## amorphous InGaZnO4 with 6.9 OH per nm², S atom (bonded to H and C, and to Ga of the surface; donating an H bond to O) of intact adsorbed EtSH, coverage 0.86 per nm²
r²SCAN ΔSCF on r²SCAN+rVV10 geometries results
remark: not checked against measurements; one small patch, and a learned potential made the glass; the surface is metastable, as it has a lower form
S 2p3/2 BE shift from S bonded to H and C in ethyl mercaptan vapor: -0.69 eV
initial-state part of the S 2p3/2 shift (relative to S bonded to H and C in gaseous EtSH): 0.95 eV
final-state (screening) part of the S 2p3/2 shift (relative to S bonded to H and C in gaseous EtSH): -1.64 eV